DFT results

[PBEsol] (101)-oriented alpha-cristobalite SiO2 with 4.9 Q3 Si-OH surface sites per nm², band of the O-C stretch of CH2 bonded to C and O (the highest in wavenumber of 3 such; one mode per cell) at the reacting site after the step O-H* + Hf(OEt)4 → O-Hf(OEt)3* + EtOH, computational cell 1.6 nm² in area (remark: not checked against measurements; the product may have lower forms): infrared intensity (per cell, field normal to the surface) = 75 km/mol
[PBEsol] 2×1-reconstructed (100) face of silicon with one hydrogen atom chemisorbed on every dimer atom, band of the skeletal bend at C bonded to three C and Ru (the higher in wavenumber of 2 such; 2 modes per cell) at the reacting site after the step Si-H* + Ru(EtCp)(dmpd) → Si-Ru(EtCp)* + Hdmpd (dmpd = 2,4-dimethylpentadienyl), computational cell 1.2 nm² in area (remark: not checked against measurements; the product may have lower forms): infrared intensity (per cell, field normal to the surface) = 1.2 km/mol